gas-phase dissociative electron attachment e⁻ + Si(vinyl)F → Si(vinyl) + F⁻ / B2GP-PLYP-D3(BJ)//ωB97X-D3(BJ) (remark: not checked against measurements) / thermochemical reaction threshold ΔE(0 K) 2.91 eV
the (20-21)[1-210] symmetric tilt grain boundary in hcp Os / r2SCAN meta-GGA (remark: not checked against measurements) / work of separation from the relaxed surface energies of the pristine crystal 6.43 J/m2 / bulk work of separation W_sep for the same planes as the GB 7.70 J/m2
Si:In (Fd-3m, 3.12 at.% substitutional, N_In = 1.5×10²¹ cm⁻³), without spin-orbit coupling, periodic arrangement of neutral dopant atoms, undoped bulk r2SCAN cell dimensions / TASK on r²SCAN geometries (remark: the same calculation in HSE06 missed its lab check; the mass is rough, as the band is strongly mixed) / m*_opt (holes) 0.368 mₑ / bare plasma frequency ωp 2.41 eV
InGaZnO4 (R3m) with Ge on 6.25% of the Zn sites (7.7×10²⁰ cm⁻³), crystal with Ga and Zn in separate layers, periodic array of neutral dopants, at the undoped r2SCAN lattice, no spin-orbit coupling / TASK on r²SCAN geometries (remark: not checked against measurements) / EF − EC 1.341 eV